Computed values

oxygen vacancy defect in an amorphous Al$_2$O$_3$ capacitor with top and bottom Mo(110) electrodes, in the a-Al$_2$O$_3$ dielectric, 7.4 Å from the terminating plane of the electrode at interface 1, first shell of 3 Al, density per area 8.9×10¹³ cm⁻²
functional: LAK
remark: one site in one model; another charge is nearly as low
charge state at the electrode's Fermi level: 0.00 e

polar o-phase (Pca21) Hf$_{0.5}$Zr$_{0.5}$O$_2$ (110) film with 8 layers of metal ions and vacuum on both sides, polarization along c, alternating Hf and Zr planes, 3 O replaced by NH per 37 Å² cell on each surface
functional: r2SCAN+rVV10
remark: not checked against measurements; sensitive to the arrangement of H; the k-mesh can miss a band edge
ionisation energy (mean of both faces): 5.40 eV
electron affinity (mean of both faces): 1.72 eV
calculated band gap (counting any surface states): 3.67 eV

amorphous InGaZnO4 (cooled at 3 K/ps), Ga atom (neighbours O at 1.83, 1.86, 1.87 and 1.90 Å; nearest metal Zn at 3.16 Å; 2.92 Å from the defect) at interstitial H (charge +1; as a hydroxyl; nearest metals Ga at 2.4 Å, In at 2.6 Å, Zn at 2.7 Å, Zn at 2.7 Å and Ga at 2.9 Å)
functional: LAK on r2SCAN geometries
remark: such values missed their lab check; a learned potential made the glass
quadrupole coupling C_Q of ⁷¹Ga: 11.9 MHz
field-gradient asymmetry η: 0.07

gas-phase reaction HfCl4 + B(OH)(OSiH3)2 → Hf(OB(OSiH3)2)Cl3 + HCl, second reactant: a molecular model of boron's hydroxyl; surface modeled: silica
functional: transition-state theory with Eckart tunneling on ωB97M-V//ωB97X-D3(BJ)
remark: not checked against measurements; another of the model's groups binds in the highest saddle, which may lie too low
log10 of the rate constant in cm³ molecule⁻¹ s⁻¹ (100 °C, high-pressure limit): -15.3
log10 of the rate constant in cm³ molecule⁻¹ s⁻¹ (200 °C, high-pressure limit): -15.3
log10 of the rate constant in cm³ molecule⁻¹ s⁻¹ (300 °C, high-pressure limit): -15.3
log10 of the rate constant in cm³ molecule⁻¹ s⁻¹ (400 °C, high-pressure limit): -15.3

pristine TiN(100), reaction AlMe3 → C3H8Al* + H* (by C-H scission, on the surface's metal atoms; AlMe3 = trimethylaluminium), supercell area 1.16 nm², p$_{gas}$ = 10 Pa
functional: transition-state theory on optB88-vdW//r2SCAN+rVV10
remark: r2SCAN+rVV10 missed its lab check on sticking probabilities
Arrhenius activation energy of the reaction from the adsorbed state (250 °C): 1.75 eV
log10 of the rate constant of the reaction from the adsorbed state in s⁻¹ (250 °C): -4.0
log10 of the reverse rate constant in s⁻¹ (250 °C): 6.6
log10 of the reaction probability per collision (250 °C): -6.0

ZrN(100)-supported Rh_4 cluster (bare support), unreacted with the surface
functional: RPBE
remark: the same calculation in r2SCAN+rVV10 missed its lab check; the program warned about an electronic state
energy of the heaped or upright form less the flat-lying form: -0.22 eV

Zr$_2$Al$_2$O$_7$ with an amorphous structure, one H2O molecule
functional: PBE0-D3(BJ) on r2SCAN+rVV10 geometries
remark: not checked against measurements; a learned potential made the glass; for the intact gas, which may also react with the glass
solution energy at the lowest site (from the free gas, negative if bound, median over 5 cells): -0.63 eV

uncovered TiN(100) vs. amorphous Si$_3$N$_4$ functionalized with NH$_2$ at 4.3/nm² and NH at 4.3/nm², initial uptake of (1-ethyl-1,4-cyclohexadiene)(ethylbenzene)ruthenium after the inhibitor trimethoxy(propyl)silane (100 Pa; a full layer wherever it stays), precursor supplied at 10 Pa
functional: transition-state theory on optB88-vdW//r2SCAN+rVV10 (no better than guessing on published processes)
remark: r2SCAN+rVV10 missed its lab check on sticking probabilities; first steps on ideal surfaces, not a film's selectivity; one patch of a glass that a learned potential made; the limits are for a further step that takes 1 s or no time; the slab has a lower form; this approach missed its lab check on selectivity
lower limit of log10 of the uptake rate on TiN(100) over that on Si3N4 (150 °C): -12.7
lower limit of log10 of the uptake rate on TiN(100) over that on Si3N4 (250 °C): 5.0
lower limit of log10 of the uptake rate on TiN(100) over that on Si3N4 (350 °C): 4.4
upper limit of log10 of the uptake rate on TiN(100) over that on Si3N4 (150 °C): -6.1
upper limit of log10 of the uptake rate on TiN(100) over that on Si3N4 (250 °C): 8.8
upper limit of log10 of the uptake rate on TiN(100) over that on Si3N4 (350 °C): 6.5

gallium nitride (GaN), Si-on-N substitution (SiN), charge 0, spin 1/2, about C1 symmetry, nucleus: Ga with 3 N at 1.95 Å and 1 Si at 2.22 Å, 2.22 Å from the atom with the most spin
functional: hybrid DFT (HSE06)
quadrupole coupling eQVzz/h of ⁶⁹Ga: -17.0 MHz
field-gradient asymmetry η: 0.02
net spin on the atom (in its Voronoi cell): 0.000 electrons
net s spin on the atom (in its PAW sphere): -0.003 electrons
net p spin on the atom (in its PAW sphere): -0.006 electrons
net d spin on the atom (in its PAW sphere): 0.004 electrons

In-Zn-O in the amorphous phase (In:Zn at. ratio 1:1), O atom (bonded to 3 In and 1 Zn; 3.65 Å from the defect) at interstitial H (charge -1; as a hydroxyl; nearest metals Zn at 2.2 Å, Zn at 2.4 Å, In at 2.6 Å, In at 2.6 Å and In at 2.7 Å)
functional: HSE06 on r2SCAN geometries
remark: such values missed their lab check; a learned potential made the glass; metals trap two of the electrons, and in HSE06 such forms are almost never as stable as charge +1; includes a lasting rearrangement of the glass; the sign means little, as η is near 1
quadrupole coupling C_Q of ¹⁷O: -2.52 MHz

cleavage of one Al–F bond in adsorbed Al(CH$_3$CH(CH$_2$)CH$_3$)F$_2$ to give adsorbed Al(CH$_3$CH(CH$_2$)CH$_3$)F and F on Al-terminated Al$_3$Ti(110)
functional: harmonic transition-state theory on rev-vdW-DF2
remark: this method missed its lab check on barriers
log10 of the forward rate constant in s⁻¹ (200 °C): 6.7
log10 of the forward rate constant in s⁻¹ (300 °C): 7.8
log10 of the forward rate constant in s⁻¹ (400 °C): 8.6
log10 of the backward rate constant in s⁻¹ (300 °C, per site at unit coverages): 11.3
log10 of the reaction probability per collision from the gas (300 °C): 0.0

N$_2$H$_4$* → NH$_2$NH* + H* on Ir(111) precovered with 3.9 NH/nm², slab cell with a surface area of 1.03 nm²
functional: r2SCAN+rVV10//rev-vdW-DF2
remark: the same calculation in rev-vdW-DF2 missed its lab check on clean surfaces' barriers; the layer has a lower arrangement that the search missed; the search may have missed a lower arrangement of the layer; any barrier to entering the layer is left out
energy of the transition state relative to the gas-phase reactant: -0.77 eV

α-cristobalite SiO$_2$ (101) with silanol number α$_{OH}$ = 4.9 nm⁻² (single silanols), surface Si atom (bonded to 3 O, and to C of the adsorbate; 1.4 Å below the adsorbate-free surface's top heavy atom) beside reacted CF2 (turned into CHF2O (with OH from the slab, on Si)), coverage 0.61 × 10¹⁴ cm⁻²
functional: HSE06 ΔSCF on r2SCAN+rVV10 geometries
remark: its lab check passed, but had no case like this; other products may be lower
core-level Si 2p3/2 binding energy (from the vacuum level of the adsorbate-free surface, calibrated to one measured line): 108.40 eV
core-level Si 2p3/2 binding-energy shift (relative to the substrate's own line): -0.29 eV

N vacancy near the interface of Si$_3$N$_4$ on the polar faces of Al$_{0.25}$Ga$_{0.75}$N, interface 2 between Al$_{0.25}$Ga$_{0.75}$N (N face, (000-1)) and amorphous Si$_3$N$_4$, 3.7 Å into the Si$_3$N$_4$, 3 Si nearest neighbours
functional: DFT (r2SCAN)
remark: one site in one model; shallow levels aren't counted; includes a wider rearrangement of the stack; the carrier is trapped on other atoms nearby; the defect moves or rebonds away from this site
stable charge with the Fermi level at the VBM of Al0.25Ga0.75N: 3 e
stable charge with the Fermi level at the CBM of Al0.25Ga0.75N: -1 e

single Sn atom on suspended graphene with a hexavacancy (one C6 ring missing) whose 6 rim atoms are each saturated with one F, at the top of the penetration barrier
functional: r2SCAN+rVV10
remark: the highest hop lies on one face, not in the crossing
distance from the sheet's mid-plane: 1.76 Å
Bader charge of Sn: 1.27 e
Hirshfeld moment of Sn: 0.00 μB
net spin moment: 0 μB
shortest Sn-C distance: 2.16 Å
shortest Sn-F distance: 2.19 Å

amorphous mixed oxide of indium, gallium and zinc in the atomic proportions 4:2:3, Ga atom (neighbours O at 1.82, 1.83, 1.84 and 1.89 Å; nearest metal Ga at 3.04 Å), defect-free, melt-quenched sample 4
functional: DFT (r2SCAN)
remark: not checked against measurements; a learned potential made the glass
initial-state Ga 1s binding-energy shift (relative to its element's mean in the defect-free film): -0.15 eV